{"compound": "Sc2Ag2Zn15", "space_group": "R-3m", "method": "DFT (r2SCAN)", "formation energy per atom [eV/atom]": -0.20}
{"compound": "Mo2O3", "space_group": "R-3c", "method": "DFT (r2SCAN)", "formation energy per atom [eV/atom]": -1.89}
{"compound": "FeCo4Ni8", "space_group": "C2/m", "method": "DFT (r2SCAN)", "formation energy per atom [eV/atom]": -0.02}
{"compound": "Ti4TaAl3", "space_group": "P4/mmm", "method": "DFT (r2SCAN)", "formation energy per atom [eV/atom]": -0.34}
{"compound": "K16Na16TiO3(TeO3)15", "space_group": "P3", "method": "DFT (r2SCAN)", "formation energy per atom [eV/atom]": -1.64}
{"compound": "Lu3Pd4Si4", "space_group": "Immm", "system": "non-spin-polarized", "method": "r2SCAN+rVV10", "formation energy per atom [eV/atom]": -0.97}
{"compound": "K2Nb3F9", "space_group": "C2/m", "method": "DFT (r2SCAN)", "formation energy per atom [eV/atom]": -3.03}
{"compound": "Sr3Pd4Sb4", "space_group": "Immm", "method": "r2SCAN+rVV10", "formation energy per atom [eV/atom]": -0.92}